Calculated properties

Si (Fd-3m) with Mn on 0.781% of the Si sites (3.9×10²⁰ cm⁻³), periodic array of neutral dopants, at the undoped r2SCAN lattice, no spin-orbit coupling | LAK on r2SCAN geometries (remark: not checked against measurements; the valence band edge is ill-defined) | theoretical mean energy of the second-lowest majority-spin Mn d level in the gap (above the valence band edge): 0.64 eV | theoretical bottom of the second-lowest majority-spin Mn d level in the gap (above the valence band edge): 0.60 eV | theoretical top of the second-lowest majority-spin Mn d level in the gap (above the valence band edge): 0.76 eV | filling of the second-lowest majority-spin Mn d level in the gap: 0.0 % | share on Mn of the second-lowest majority-spin Mn d level in the gap: 29 %
a-InGaO (In:Ga = 1:1), O atom (bonded to 2 In and 1 Ga; 2.42 Å from the defect) at interstitial H (charge -1; as a hydroxyl; nearest metals Ga at 2.3 Å, Ga at 2.6 Å, In at 2.6 Å, In at 2.9 Å and Ga at 3.1 Å) | HSE06 on r2SCAN geometries (remark: such values missed their lab check; a learned potential made the glass; metals trap two of the electrons, and in HSE06 such forms are almost never as stable as charge +1; includes a lasting rearrangement of the glass) | quadrupole coupling C_Q of ¹⁷O: 5.34 MHz
interstitial hydrogen in amorphous indium silicon oxide (In:Si = 14:1), charge -1, hydroxyl O bonded to In at 2.16, 2.29 and 2.38 Å, next O at 1.64 Å from H | r2SCAN (remark: a learned potential made the glass; this method's wavenumbers just missed their lab check) | harmonic O-H stretch wavenumber: 3181 cm-1 | O-H bond length: 0.990 Å | Bader charge of H: 0.60 e
beta-Ga2O3, Ca_{Ga}-F_{O} pair, net charge 0, O and Ga sites with O–Ga bond lengths of 1.84–1.94 Å (×3) and 1.94–2.07 Å (×6) respectively | r2SCAN (remark: such values missed their lab check, which had only other elements) | initial-state Ga 2p binding-energy shift from the perfect crystal (one atom 2.5 Å from the defect's centre): 0.37 eV | initial-state Ga 2p binding-energy shift from the perfect crystal (one atom 2.6 Å from the defect's centre): 0.70 eV
hexagonal Ti3SiC2 (No. 194), vacancy-mediated migration of antimony, replacing silicon, with a silicon-site vacancy as its partner | RPBE on r2SCAN geometries (remark: the same calculation in r2SCAN missed its lab check; diffusion in real samples may be far faster) | activation energy of diffusion with equilibrium vacancies (against bulk Si): 2.58 eV
ferroelectric orthorhombic HfO2, F_{O}-La_{Hf} pair, charge +1, spin 1/2, on the O site with 3 Hf at a mean 2.10 Å, about C1 symmetry, nucleus: F with 2 Hf at 2.11 to 2.18 Å and 1 La at 2.46 Å, part of the defect, 3.41 Å from the atom with the most spin | HSE06 (remark: a lower, rearranged state exists; the electron may be partly the host's own) | net spin on the atom (in its Voronoi cell): 0.000 electrons
amorphous indium gallium zinc oxide with an atomic ratio of In:Ga:Zn = 2:1:1, In atom (neighbours O at 2.06, 2.08, 2.12, 2.12 and 2.39 Å; nearest metal In at 3.10 Å; 2.15 Å from the defect) at an O vacancy (charge +2; the missing O was bonded to 3 In and 1 Ga; nearest metals In at 2.2 Å, In at 2.3 Å, Ga at 2.4 Å, In at 2.5 Å and In at 3.3 Å) | HSE06 on r2SCAN geometries (remark: such values missed their lab check, which had only other elements; a learned potential made the glass; the sign means little, as η is near 1) | quadrupole coupling C_Q of ¹¹⁵In: 217 MHz | field-gradient asymmetry η: 0.96
CuAu-type InGaAs2, Sn_{In}-V_{In} pair, In and Ga in alternate (001) planes (the real alloy is mostly random), charge -2, atom: As with 2 Ga at 2.49 to 2.50 Å and 1 Sn at 2.61 Å, 2.2 Å from the defect | PBEsol ΔSCF on r2SCAN geometries (remark: such values missed their lab check; one k-point can split like atoms by about 0.3 eV) | core-level As 3d binding-energy shift (relative to the perfect crystal): -0.48 eV
rutile-phase TiO2 in which, per 16 formula units, V occupies 4 of the Ti sites and 1 Ti site is left empty, space group C2, lowest-energy configuration sampled, fully relaxed at zero pressure, a ≤ b in the parent rutile frame | LDA (remark: not checked against measurements; functionals disagree on how polar it is; the cell is polar, so this may be a frozen ferroelectric's response; undoped rutile TiO2 comes out much too soft; includes local shifts around the defects) | ionic polarization from formal charges: 2.3 μC/cm²
amorphous indium gallium zinc oxide with an atomic ratio of In:Ga:Zn = 1:4:1, O atom (bonded to 3 Ga; 3.54 Å from the defect) at an O vacancy (charge 0; the missing O was bonded to 3 Ga; nearest metals Ga at 1.2 Å, Ga at 1.7 Å, Ga at 3.0 Å, Zn at 3.1 Å and Ga at 3.5 Å) | LAK on r2SCAN geometries (remark: such values missed their lab check; a learned potential made the glass) | quadrupole coupling C_Q of ¹⁷O: 4.91 MHz
self-trapped holes (a peroxide at charge +2) in amorphous Ga-Zn oxide (Ga:Zn = 1:1), avg. of sites at the VB top | HSE06 (relaxed in HSE06) (remark: a learned potential made the glass; not checked against measurements, and a related check on crystals missed) | effective correlation energy U: -0.64 eV
amorphous In-Ga-Zn oxide (In:Ga:Zn = 1:3:6), Zn atom (bonded to 5 O at 1.93 to 2.41 Å), defect-free, quenched sample 6 | HSE06 on r2SCAN geometries (remark: such values missed their lab check; a learned potential made the glass) | quadrupole coupling C_Q of ⁶⁷Zn: 18.4 MHz
lone Ag adatom at a square-microfaceted A step on Au(111) | PBEsol (remark: the same calculation in r2SCAN+rVV10 missed its lab check on barriers) | hopping barrier on the upper terrace: 0.110 eV | hopping barrier along the step's foot: 0.419 eV | barrier for descending the step by a hop, from its upper edge: 0.341 eV | Ehrlich-Schwoebel barrier by a hop (descent saddle less terrace saddle): 0.173 eV | barrier for descending the step by exchange, from its upper edge: 0.354 eV | Ehrlich-Schwoebel barrier by exchange (descent saddle less terrace saddle): 0.186 eV
underdense amorphous InGaZnO4 of density 4.75 g/cm³, O atom (bonded to 1 In, 1 Ga and 1 Zn; 3.38 Å from the defect) at interstitial H (charge -1; as a hydroxyl; nearest metals In at 2.5 Å, Zn at 2.7 Å, Zn at 2.7 Å, In at 3.6 Å and Ga at 3.6 Å) | r2SCAN (remark: such values missed their lab check; a learned potential made the glass; metals trap two of the electrons, and in HSE06 such forms are almost never as stable as charge +1) | quadrupole coupling C_Q of ¹⁷O: 5.87 MHz | field-gradient asymmetry η: 0.37
a-InGaO (In:Ga = 1:2), O atom (bonded to 1 In and 2 Ga; 3.99 Å from the defect) at an O vacancy (charge +2; the missing O was bonded to 3 Ga; nearest metals Ga at 1.9 Å, Ga at 2.1 Å, Ga at 2.4 Å, Ga at 3.1 Å and In at 3.3 Å) | LAK on r2SCAN geometries (remark: such values missed their lab check; a learned potential made the glass) | quadrupole coupling C_Q of ¹⁷O: 4.40 MHz
wurtzite AlN (No. 186), Zn_{Al}-V_{Al} pair, spin state with total moment 3 μB for defect charge +1 and 2 μB for defect charge 0 | HISS (remark: the same atoms are lower as another defect; the spin is unsure; may be a broken-symmetry spin state; from an extrapolated curve; such barriers missed their lab check, and real ones can be far lower) | classical capture barrier from the configuration-coordinate curves (hole capture at charge 0): 0.01 eV
Ti(CH3CH(CH3)O)4 adsorbed on Si-terminated C54-TiSi2(111) | r2SCAN+rVV10//rev-vdW-DF2 (remark: the same calculation in rev-vdW-DF2 missed its lab check on binding energies) | harmonic free energy of adsorption at 10 Pa (200 °C): -0.38 eV | harmonic free energy of adsorption at 10 Pa (300 °C): -0.04 eV | harmonic free energy of adsorption at 10 Pa (400 °C): 0.30 eV
Cd-substituted Si (Fd-3m, dopant site fraction 3.12%, dopant density 1.5×10²¹ cm⁻³), periodic dopants in the neutral charge state, lattice vectors of the r2SCAN-relaxed undoped host, spin-orbit effects omitted | HSE06 on r2SCAN geometries (remark: not checked against measurements; unreliable, as the coarse k-mesh may polarize the carriers falsely; its carriers are neither clearly free nor bound) | magnetic moment per dopant: 2 μB | magnetic moment on Cd: 0.20 μB | magnetic moment on Cd's neighbors: 0.41 μB
hexagonal La2O3, Ni_{La} defect, spin state with total moment 5 μB for defect charge +2 and 4 μB for defect charge +1 | HISS (remark: the same atoms are lower as another defect; the spin is unsure; such values missed their lab check) | emission width at 0 K (electron capture at charge +2): 0.48 eV
a-InGaO (In:Ga = 2:1), In atom (bonded to 6 O; 3.23 Å from the defect) at interstitial H (charge -1; as H on metal; nearest metals Ga at 1.8 Å, In at 1.9 Å, Ga at 2.5 Å, Ga at 2.9 Å and Ga at 3.1 Å) | r2SCAN (remark: such values missed their lab check, which had only other elements; a learned potential made the glass; usually not the lowest form at this charge) | quadrupole coupling C_Q of ¹¹⁵In: -181 MHz | field-gradient asymmetry η: 0.80
Al(CH3CH(CH2)CH3)(Me-amd) adsorbed on Al/Cu-terminated θ-CuAl2(101), Me-amd: N,N'-dimethylacetamidinate | rev-vdW-DF2 | longest C-N bond length within the adsorbate: 1.48 Å
Ti-decorated Σ19 (331)[1-10] symmetric tilt GB in face-centred cubic Cu, areal solute density 0.9 atoms/nm² | r2SCAN (remark: this method missed its lab check) | segregation energy from its most stable site in bulk Cu (negative if bound) (most stable site): -0.36 eV
cubic GaAl3P4 (No. 215), B_{i} defect, ordered phase of the alloy | G0W0@r2SCAN + r2SCAN relaxation energies (remark: a lower state may be missing; an unsure finite-size correction; not converged with the cell's size; not checked against measurements) | transition level above valence band (+3/+1): 0.49 eV
HfO2:Gd,F (antipolar Pbca, Gd = 6.25% of cations, F = 3.12% of anions), cell and ions relaxed to zero stress, single Hf30Gd2O62F2 SQS cell | r2SCAN+rVV10 | effective coordination number of Gd: 7.0 | mean bond length of Gd: 2.277 Å | effective coordination number of Hf: 6.8 | mean bond length of Hf: 2.136 Å | effective coordination number of O: 3.4 | mean bond length of O: 2.138 Å